DFT results

r2SCAN-D4//ωB97X-D3(BJ) predicts that the gas-phase dissociative ionization e⁻ + SiMe(OEt) → Si(OEt)⁺ + CH3 + 2 e⁻ (remark: not checked against measurements) has a thermochemical threshold at 0 K of 9.15 eV. r2SCAN+rVV10//rev-vdW-DF2 predicts that a (100)-oriented surface of tungsten disilicide (WSi2) in I4/mmm, no. 139 (axes: 3.2 × 3.2 × 7.9 Å) (remark: not checked against measurements) has a WF of 5.10 eV. As measured, WSi2 (I4/mmm) has a work function of 4.7 eV (300 K). ωB97M-V/SMD//B3LYP-D4 predicts that the second transition state in the aqueous cleavage of the Si-N bond of Si(OH)3-NH2 (a cluster model of silicon nitride) by OH⁻ (no further explicit waters, etchant at 1 mol/L, associative path; at this point: Si-N breaks) has a Si-N Wiberg bond order (bond to the leaving group) of 0.20, an intrinsic atomic orbital (IAO) charge on the Si center of 1.81 e and an IAO partial charge of the leaving nitrogen atom of -0.80 e. DD-RSH-CAM gives the boron interstitial in zinc-blende cadmium sulfide in F-43m, no. 216 (remark: a lower state may be missing; this method missed its lab check) a charge-state transition level (+/3+) referenced to the VBM of 1.96 eV, a charge-state transition level (+/3+) under the CBM of 0.72 eV, a charge-state transition level (0/+) referenced to the VBM of 2.61 eV and a charge-state transition level (0/+) under the CBM of 0.07 eV. r2SCAN on r2SCAN+rVV10 geometries gives a C atom (in C8H20N2Si; bonded to 3 H and C; one of 4 alike) of reacted SiH2(NEt2)2 (split into C8H20N2Si (on Ru) and 2 × H (on Ru)) on clean Ru(0001) surface (coverage 0.63 per nm²) (remark: other products may be lower; a charge-transfer final state, so the main line may lie higher) a Bader charge on C in the core-hole state, including the charge of the hole of -1.09 e and an increase in the adsorbate's Bader electron population with the core hole (an overestimate of the charge transfer) of 0.45. r2SCAN meta-GGA gives an O atom (bonded to 1 In, 1 Ga and 2 Zn; 2.47 Å from the defect) at an O vacancy (charge +2; the missing O was bonded to 3 In and 1 Zn; nearest metals In at 2.1 Å, Zn at 2.2 Å, In at 2.4 Å, In at 2.9 Å and Ga at 3.0 Å) in amorphous InGaZnO4 (remark: such values missed their lab check; a learned potential made the glass) a ¹⁷O QCC (C_Q) of 2.17 MHz and an EFG asymmetry parameter η of 0.77. r2SCAN meta-GGA gives an O atom (neighbours Zn at 1.91 Å (which has 4 O), Zn at 1.98 Å (4 O), Zn at 1.99 Å (4 O); 3.39 Å from the defect) at an O vacancy holding one H (charge -1; as H on metal; the missing O was bonded to 1 In and 2 Zn; nearest metals Zn at 1.9 Å, Zn at 1.9 Å, In at 2.5 Å, Zn at 3.0 Å and Ga at 3.1 Å) in amorphous 1:1:4 indium-gallium-zinc oxide (remark: not checked against measurements; a learned potential made the glass; metals trap two of the electrons, and in HSE06 such forms are almost never as stable as charge +1; includes a lasting rearrangement of the glass; without the cell's charged background, about 0.2 eV higher per unit of positive charge; with the core hole its sign may differ) an initial-state chemical shift of the O 1s binding energy from its mean in the defect-free film of -0.56 eV and an O 1s binding energy shift without final-state effects, relative to the same atom in the absence of the defect of -1.30 eV. r2SCAN-D4//ωB97X-D3(BJ) predicts that Br atom loss from gaseous MgClBr to form MgCl (remark: not checked against measurements) has a D_0 of 4.09 eV.